formula  space group  method  result
Mn₃Au₁₁  C2/m  r2SCAN meta-GGA  states at the Fermi level 0.29 per eV per atom
Ti₃Ga₂Al  Cmmm  r2SCAN meta-GGA  volume 15.6 Å³ per atom